According to r2SCAN+rVV10, a free-standing (001) film of 6 cation layers cut from β (C2/m) Ga2O3 (indexed on a 12.2 × 3.0 × 5.8 Å cell, 2×1 cell, with 1 × (O replaced by 2 Cl) on each face per 37 Å² cell) (remark: not checked against measurements) has a mean bond length of Cl bound to 2 cations (at the surface) of 2.38 Å, a mean Bader charge of Cl bound to 2 cations (at the surface) of -0.58 e, a mean bond length of O bound to 2 cations (at the surface) of 1.81 Å, a mean Bader charge of O bound to 2 cations (at the surface) of -1.23 e, a mean bond length of O bound to 3 cations (at the surface) of 1.89 Å and a mean Bader charge of O bound to 3 cations (at the surface) of -1.27 e.